Simulation summary

1. Fe5C2 in C2/c, (310) surface, ending in C over Fe: r2SCAN scalar surface stress ½ Tr f (positive if tensile) 2.4 N/m
2. Ba2CoAuN in P4/mmm, (001) surface plane, top layer a half layer of CoAu, then Ba2N: r2SCAN scalar surface stress ½ Tr f (positive if tensile) 1.0 N/m
3. ScZr2N3 in P-3m1, (0001) surface plane, top layer a half layer of Sc, then N: r2SCAN scalar surface stress ½ Tr f (positive if tensile) -0.8 N/m
4. Nb3Te in Pm-3n, (100) surface plane, top layer a half layer of Nb, then Nb2Te: r2SCAN scalar surface stress ½ Tr f (positive if tensile) 1.4 N/m
5. CuScAs2O7 in C2, (001) surface, ending in half a plane of O over As: r2SCAN scalar surface stress ½ Tr f (positive if tensile) 1.1 N/m
6. La4Pd10In21 in C2/m, (001) surface plane, top layer a half layer of In, then In: r2SCAN scalar surface stress ½ Tr f (positive if tensile) 1.1 N/m
7. Y11Ni4In9 in Cmmm, (100) surface plane, top layer a half layer of Y, then Y: r2SCAN scalar surface stress ½ Tr f (positive if tensile) 0.3 N/m
8. Ag2FeGeSe4 in Pmn21, (010) surface plane, top layer Ag2Se2, then FeGeSe: r2SCAN scalar surface stress ½ Tr f (positive if tensile) 0.3 N/m
9. Sc6SiTe5 in C2/m, (131) surface plane, top layer Sc, then Sc4SiTe5: r2SCAN scalar surface stress ½ Tr f (positive if tensile) 1.6 N/m
10. CdGeO3 ilmenite in R-3, (0001) surface plane, top layer Cd, then 3 O: r2SCAN scalar surface stress ½ Tr f (positive if tensile) -0.8 N/m
11. AgCuS in Pnma, (110) surface plane, top layer Ag, then Cu2S2: r2SCAN scalar surface stress ½ Tr f (positive if tensile) 0.0 N/m
12. Y6Mg5Zn in Cmmm, (100) surface plane, top layer Y6Mg5Zn, then Y6Mg5Zn: r2SCAN scalar surface stress ½ Tr f (positive if tensile) 0.4 N/m
13. YCo12B6 in R-3m, (10-11) surface plane, top layer a half layer of Y, then 2 Co: r2SCAN scalar surface stress ½ Tr f (positive if tensile) 1.4 N/m
14. CoIn2 in P-1, (001) surface plane, top layer In, then CoIn2: r2SCAN scalar surface stress ½ Tr f (positive if tensile) 0.5 N/m
15. La3Co2Ga3 in C2/m, (20-1) surface, ending in half a plane of La over LaGa: r2SCAN scalar surface stress ½ Tr f (positive if tensile) 0.6 N/m
16. L21 LaAg2In, (100) surface plane, top layer a half layer of Ag, then LaIn: r2SCAN scalar surface stress ½ Tr f (positive if tensile) 1.1 N/m